Calculated properties

monoclinic ZrO₂, oxygen self-interstitial complexed with a substitutional chlorine impurity at the oxygen site (Oᵢ–Cl_O), charge -1, on the O site with 3 Zr at 2.05 to 2.16 Å, atom: Cl with 4 Zr at 2.47 to 2.84 Å and 10 O at 2.53 to 3.05 Å, part of the defect by HSE06 ΔSCF on r2SCAN geometries (remark: such values missed their lab check, which had only other elements) → Cl 2p core-level binding energy shift relative to substitutional Cl on the O site in charge state +1 -0.66 eV
4H-SiC, substitutional chlorine impurity at the carbon site (Cl_C), 4H polytype, charge -1, on the C site with 4 Si at 1.88 to 1.90 Å, atom: Cl with 4 Si at 2.19 to 2.65 Å, part of the defect by r2SCAN ΔSCF (remark: such values missed their lab check, which had only other elements) → Cl 2p core-level binding energy shift relative to substitutional Cl on the C site in charge state +3 -2.43 eV, Cl 2p initial-state CLS vs. Cl_C (q = +3) -2.54 eV, final-state screening term in ΔEB(Cl 2p) relative to Cl_C(q = +3) 0.11 eV